Calculations on a surface Hf atom (bonded to 7 O, and to N of the adsorbate; 1.9 Å below the adsorbate-free surface's top heavy atom) beside reacted W(NtBu)2(NMe2)2 (turned into C12H31N4OW (with OH from the slab, on Hf and O)) on hydroxylated monoclinic HfO2(-111) surface (2.3 terminal OH/nm², 2.3 bridging OH/nm²) (coverage 0.57 per nm²) with HSE06 ΔSCF on r2SCAN+rVV10 geometries (remark: its lab check passed, but had no case like this; other products may be lower; less sure for a transition metal in a compound) yield a Hf 4f7/2 CLS relative to the substrate component of 0.17 eV.